Calculated properties

1. m-hafnium oxide, $\mathrm{Si_{Hf}}$–$\mathrm{C_{O}}$ complex, on the O site with 4 Hf neighbours at a mean 2.20 Å, net spin 0 μB at charge +2 and 1 μB at charge +1, in a metastable form at charge +2: DD-r2SCAN + one-dimensional multiphonon theory with HSE06 coupling (remark: it has rearranged away from the named sites; one charge is never the lowest (negative U); the host also self-traps holes; such values missed their lab check badly, and real capture can be far faster) direct non-radiative multiphonon capture cross-section for holes at 300 K, defect initially in charge state +1 2.2e-22 cm²
2. (2×2)-O/Ru(0001), 0.25 ML in hcp hollow sites, band of the antisymmetric Ti-N stretch of N bonded to two C and Ti (mixed with the rock of CH3 bonded to N; one mode per cell) at the reacting site after the step Ti(NMe2)4 → Ti(NMe2)3* + NMe2*, 1.0 nm² cell: rev-vdW-DF2 (remark: not checked against measurements; the product may have lower forms) IR band intensity per simulation cell (electric field along the surface normal) 1.7 km/mol
3. amorphous In-Ga oxide (In:Ga = 1:5), O atom (bonded to 3 Ga; 3.09 Å from the defect) at an O vacancy (charge +2; the missing O was bonded to 3 Ga; nearest metals Ga at 2.1 Å, Ga at 2.5 Å, Ga at 2.8 Å, Ga at 3.1 Å and Ga at 3.2 Å): LAK on r2SCAN geometries (remark: such values missed their lab check; a learned potential made the glass) ¹⁷O quadrupolar coupling constant C_Q 3.89 MHz
4. amorphous InGaZnO_x (In/Ga/Zn molar ratio 5/1/6), O atom (bonded to 2 In and 1 Zn; 3.19 Å from the defect) at two interstitial H from a split H2 (charge 0; as one H on metal and a hydroxyl; the metals nearest to either H are Zn at 1.7 Å, Zn at 1.8 Å, In at 2.7 Å, Zn at 2.7 Å and Zn at 2.7 Å): r²SCAN (remark: such values missed their lab check; a learned potential made the glass) ¹⁷O quadrupolar coupling constant C_Q 4.55 MHz, EFG asymmetry parameter η 0.64
5. α-AlF3(01-12) with one added AlF3 unit, ligand transfer F* + HI → I* + HF, which hands I to the added Al atom (originally bonded to 5 F), 1.92 nm² cell: r2SCAN+rVV10 interatomic I-Al distance in the activated complex (bond made by the reaction) 2.87 Å, interatomic H-F distance in the activated complex (bond made by the reaction) 1.14 Å, hydrogen-iodine distance in the transition-state geometry, for the bond that breaks 1.90 Å, fluorine-aluminum distance in the transition-state geometry, for the bond that breaks 1.81 Å, lower bound on the magnitude of the transition-state imaginary frequency 222 cm-1
6. surface decomposition of Si$_2$H$_6$* to SiH$_3$SiH$_2$* + H* on the Si termination of Mo$_5$Si$_3$(110): harmonic transition-state theory on optB88-vdW//rev-vdW-DF2 (remark: the same calculation in rev-vdW-DF2 missed its lab check on barriers; it probably has a faster way to split; no saddle, as the path falls straight to the products; a reactant or product has no intact minimum) common logarithm of the rate constant of the back reaction in s⁻¹ per site, at 300 °C and unit coverages 8.2
7. diffusion of the Ge interstitial or interstitialcy along the Σ5 (310)[001] symmetric tilt grain boundary in diamond-cubic Si, charge 0: GGA-PBEsol (remark: not checked against measurements; a filled level lies in the conduction band, so the defect's own charge may not be the cell's) migration barrier along [001] 0.71 eV, minimum migration barrier over directions, relative to the bulk value 0.20 eV, migration barrier in the easiest direction minus the bulk's, plus the segregation energy -0.99 eV
8. polar orthorhombic (Pca21) HfO2 with Ti on 12.5% of the cation sites, clamped to the polar phase's (001) plane at +2% biaxial strain, in its own lowest orientation, one quasi-random Hf28Ti4O64 cell: r2SCAN+rVV10 average volume per cation 33.33 Å³, in-plane film stress, averaged over the two in-plane directions (tensile > 0) 4.4 GPa
9. Ir atom inserted into amorphous Sc$_2$O$_3$, charge +2, Fermi level at mid-gap, mean over cells' lowest sites: PBEsol on r2SCAN geometries (remark: not checked against measurements; a learned potential made the glass) formation energy in the Ir-rich limit (bulk Ir reference) 3.07 eV, incorporation energy relative to an isolated Ir atom -5.30 eV
10. a Ge dangling bond (backed by two Ge and one O) near the interface of Al2O3 on Ge(001), 0.3 Å into the Ge from interface 2, the lower (001) face of Ge against Al2O3, total charge 0, reaction: Ge• + NH3 → Ge-NH2 + H: r2SCAN+rVV10 (remark: one path at one site in one model; the bonds that change differ from those named; the released atom ends up bonded, not free; not checked against measurements) final-state energy relative to the isolated neutral dangling bond and gas-phase NH$_3$ 0.17 eV
11. amorphous indium zinc oxide with an atomic In:Zn ratio of 1:3, O atom (neighbours Zn at 1.95 Å (which has 4 O), Zn at 1.96 Å (4 O), In at 2.10 Å (5 O), Zn at 2.14 Å (4 O)), defect-free, quenched sample 6, 1 eV broadening, energy scale calibrated to ZnO's measured peak: LAK with a full core hole on r2SCAN geometries (remark: not checked against measurements; a learned potential made the glass) X-ray absorption cross-section σ at O K-edge peak 1 of 3 0.85 Mb, cross section at the 2nd of 3 maxima in the O K-edge NEXAFS 0.87 Mb, O K-edge XANES peak cross-section (peak 3 of 3) 0.62 Mb
12. titanium disilicide (Fddd), free-standing 1.24 nm thick (010) film, with a the shortest axis and c the longest, 18 atomic layers, both faces Si-terminated and cut 0.72 Å above the next Ti layer, with 4.9 Cl atoms/nm² adsorbed in an ordered layer on the top face: RPBE on rescaled r2SCAN geometries DOS at E$_F$ per conductor atom 0.420 states/(eV atom)
13. niobium diboride (P6/mmm), $\mathrm{W_{Nb}}$: PBEsol on r2SCAN geometries (remark: not checked against measurements) solution energy of W relative to bulk W and bulk Nb 1.93 eV
14. clean (10$\bar{1}$0) facet of wurtzite-phase ZnO, reaction InMe3 → InMe2* + Me* (dissociative adsorption), 1.34 nm² cell: r2SCAN+rVV10 R(In-O) in the transition-state geometry, new bond 2.22 Å, R(C-Zn) in the transition-state geometry, new bond 2.18 Å, transition-state interatomic distance of the In–C bond broken in the reaction 2.45 Å, lower bound on the TS imaginary frequency 335 cm-1
15. amorphous indium zinc oxide with an atomic In:Zn ratio of 5:1, O atom (bonded to 3 In; 3.09 Å from the defect) at interstitial H (charge -1; as H on metal; nearest metals Zn at 1.7 Å, In at 2.2 Å, In at 2.4 Å, Zn at 3.1 Å and In at 3.1 Å): r²SCAN (remark: not checked against measurements; a learned potential made the glass; usually not the lowest form at this charge; includes a lasting rearrangement of the glass; without the cell's charged background, about 0.2 eV higher per unit of positive charge; with the core hole its sign may differ) O 1s XPS binding energy shift (initial-state approximation) referenced to the mean of all O sites in the defect-free film 0.06 eV, initial-state contribution to the O 1s binding energy shift, referenced to the same atom with no defect present 0.08 eV
16. amorphous InGaZnO$_4$ surface with 6.9 OH groups per nm², band of the symmetric C-H stretch of CH3 bonded to Al (2 modes per cell) at the reacting site after the step O-H* + AlMe3 → O-AlMe2* + CH4, 1.2 nm² cell: GGA-PBEsol (remark: one small patch, and a learned potential made the glass; the product may have lower forms) ⟨d⟩ of the stretching bonds 1.107 Å
17. Bi adatom on bare WC(0001), W-terminated: transition-state theory on RPBE with r2SCAN+rVV10's prefactor (remark: the same calculation in r2SCAN+rVV10 missed its lab check on barriers) single-path hopping rate in the most favorable direction at 25 °C 310000 s⁻¹, single-path hopping rate in the most favorable direction at 100 °C 6.5e+06 s⁻¹, single-path hopping rate in the most favorable direction at 250 °C 2.1e+08 s⁻¹, single-path hopping rate in the most favorable direction at 400 °C 1.5e+09 s⁻¹
18. zinc-blende GeSi (F$\bar{4}$3m), $\mathrm{Pt_{Si}}$, ordered model, neutral: r2SCAN + T-matrix (remark: not checked against measurements; rough, as its electronic state depends on the k-points; the real, disordered material conducts heat much less well; rough, as an atom is too loosely held to be harmonic) lowest resonance frequency of phonon scattering from scattering phase shifts, sharp and broad resonances alike 0.43 THz
19. macedonite (lead titanate), $\mathrm{Pd_{Ti}}$: r2SCAN with HSE06 band edges (remark: a further charge may be stable) maximum stable charge state 0.00 e, lowest stable defect charge state -4 e
20. decomposition of chemisorbed or physisorbed HfNI$_3$ to surface-bound HfNI$_2$ and I on Hf/N-terminated HfN(100): optB88-vdW//rev-vdW-DF2 (remark: this method puts whole depositions too far uphill) reaction energy with each species adsorbed separately 0.19 eV
21. pristine InP(110), surface In atom (bonded to 3 P, and to Cl of the adsorbate; 0.2 Å below the adsorbate-free surface's top heavy atom) beside reacted SiH2Cl2 (split into ClH2Si (on P) and Cl (on In)), coverage 0.68 per nm²: HSE06 ΔSCF on r2SCAN+rVV10 geometries (remark: its lab check passed, but had no case like this; its calibration, in a metal, may not carry over; other products may be lower) E$_B$(In 3d5/2) (adsorbate-free surface E$_{vac}$ = 0, calibrated to one experimental line) 449.27 eV
22. Cl-for-O substitution in amorphous Ga-Zn oxide with 2 Ga to every 1 Zn, at an O site originally bonded to Ga at 1.83 Å, Ga at 1.84 Å, Zn at 2.02 Å: DD-PBE0 (remark: a learned potential made the glass; not checked against measurements; one site in one model; includes a lasting rearrangement of the glass) reaction energy E$_r$ for occupying the vacant O site from ½Cl$_2$ (charge state going from 0 to +1, electron chemical potential at the CBM, negative if downhill) -1.21 eV, reaction energy E$_r$ for occupying the vacant O site from ½Cl$_2$ (charge state going from +2 to +1, electron chemical potential at the CBM, negative if downhill) -3.75 eV
23. gas-phase dissociative electron attachment e⁻ + PMe2(OtBu) → PMe2⁻ + OtBu: CCSD(T)//ωB97X-D3(BJ) (remark: not checked against measurements) thermochemical threshold at 0 K 3.11 eV
24. *HI → *H + *I on Mo(321), I precoverage 6.3 atoms/nm², 1.11 nm² cell: r2SCAN+rVV10//rev-vdW-DF2 (remark: the same calculation in rev-vdW-DF2 missed its lab check on clean surfaces' barriers; any barrier to entering the layer is left out) transition-state energy relative to the gas-phase reactant -0.50 eV
25. θ-Al2O3 (C2/m), Ga on Al's site next to Si on Al's site, in its lowest form at each charge: HSE (remark: not checked against measurements) relaxation volume for q = +1, E$_F$ at the VBM 0.7 Å³, V$_{rel}$ (q = +1, E$_F$ = CBM) 8.0 Å³, linear strain dependence of the formation energy under in-plane biaxial tension on (001), defect charge +1, Fermi level pinned at the valence band edge -25 meV/%, linear coefficient of E$_f$(ε) for uniaxial stress in the [100] direction, ε > 0 in tension, charge state +1, ε$_F$ at the VBM -16 meV/%
26. amorphous Ga-Zn oxide (Ga:Zn = 1:1), Zn atom (neighbours O at 1.95, 1.99, 2.11 and 2.26 Å; nearest metal Ga at 3.04 Å; 3.37 Å from the defect) at an O vacancy (charge +2; the missing O was bonded to 2 Ga and 2 Zn; nearest metals Ga at 1.8 Å, Ga at 2.0 Å, Zn at 2.1 Å, Zn at 2.6 Å and Zn at 3.4 Å): HSE06 on r2SCAN geometries (remark: such values missed their lab check; a learned potential made the glass; the sign means little, as η is near 1) ⁶⁷Zn quadrupole coupling C_Q (eQV_zz/h) -29.7 MHz, EFG asymmetry parameter η 0.93
27. amorphous indium gallium oxide with an atomic In:Ga ratio of 1:2, O atom (of those within 4 Å) whose 1s level changes most at an O vacancy (charge 0): LAK with a full core hole on r2SCAN geometries (remark: such values missed their lab check; a learned potential made the glass; some sites may ionize in a larger cell; some sites include a lasting rearrangement of the glass) photon energy at which the O K-edge absorption cross-section rises to 0.25 Mb (mean of 33 sites, 1 eV broadening, calibrated on the experimental ZnO peak) 531.89 eV, 33-site minimum of the O K-shell photoabsorption threshold E$_{th}$ (0.25 Mb crossing, 1 eV smearing, calibrated to the experimental ZnO peak position) 530.07 eV, photon energy at which the O K-edge absorption cross-section rises to 0.25 Mb (highest of 33 sites, 1 eV broadening, calibrated on the experimental ZnO peak) 532.77 eV, O K-edge NEXAFS onset scatter (1σ, N = 33 sites) 0.62 eV, O K-edge XAS onset energy averaged over the 4 sites coordinated by 3 Ga (at a cross section of 0.25 Mb, broadened by 1 eV, aligned to the experimental ZnO peak) 532.61 eV, O K-edge absorption onset averaged over the 9 sites bonded to 2 In and 1 Ga (0.25 Mb threshold, 1 eV broadening, calibrated to the measured ZnO peak) 531.56 eV
28. interstitial F at the coincidence interface of tetragonal MoSi2(110) with N-terminated wurtzite AlN(000-1), one solute atom per 0.71 nm², matched at 4:9 surface cells, rotated by 0.1°, AlN strained by -2.8% and -3.1%: r²SCAN (remark: not checked against measurements; an idealized interface, with no sites tried inside the AlN; a lower, rearranged form isn't counted; a lower, rearranged form on a fracture surface isn't counted; the conductor would break within itself first; the fracture surfaces are metastable; includes a transfer of charge that parted faces wouldn't have) energy to move a solute from an interstitial site in bulk MoSi$_2$ to the AlN fracture surface (negative if bound) -5.09 eV
29. Si$_3$H$_8$ adsorbed on the Si-terminated NbSi$_2$(10$\bar{1}$2) surface precovered with 13.7 Si atoms/nm², 1.53 nm² cell: RPBE//rev-vdW-DF2 (remark: the same calculation in rev-vdW-DF2 missed its lab check on clean surfaces; an adsorbed state may be short-lived; it may split as it lands; the layer has a lower arrangement that the search missed; it binds differently on the clean surface) ΔE$_{ads}$ relative to the clean surface (positive = weaker adsorption) 0.51 eV
30. OH-terminated anatase TiO$_2$(001) with 4.7 terminal OH groups per nm², reaction OH* + EtOH → OEt* + H2O (surface group's replacement), 1.28 nm² cell: HSE06-D3(BJ)//r2SCAN+rVV10 (remark: not checked against measurements) E$_a$ (relative to the adsorbed state) 0.57 eV, saddle-point energy relative to the separated reactants -0.27 eV, barrier for the back reaction of the adsorbed products 0.19 eV, overall energy barrier including desorption (largest rise from any state to a later one) 0.59 eV
31. polar orthorhombic (Pca21) HfO$_2$ with La on 6.25% of the cation sites and compensating vacancies on 1.56% of the O sites, (111) film at -3% biaxial strain, one quasi-random Hf30La2O63 cell, uniform polarization reversal with the polar and spacer layers swapping roles: GGA-PBEsol (remark: not checked against measurements) polarization reversal barrier 53.9 meV per formula unit, energy difference between the reversed and initial states at fixed dopant positions 34.8 meV per formula unit, P$_s$ along c (ΔP/2) 52.4 μC/cm2
32. clean InSb(110), reaction PH2C(CH3)3(g) → PHC(CH3)3* + H* (dissociative adsorption; PHC(CH3)3 goes to the In atom and H to the Sb atom) at two bonded surface atoms (bare In and bare Sb), 1.80 nm² cell: transition-state theory on r2SCAN+rVV10 (remark: this method missed its lab check on barriers) log10 of the surface reaction rate constant in s⁻¹, starting from the adsorbed state, at 300 °C -0.3, log10 of the surface reaction rate constant in s⁻¹, starting from the adsorbed state, at 400 °C 1.6, log10 of the surface reaction rate constant in s⁻¹, starting from the adsorbed state, at 500 °C 3.1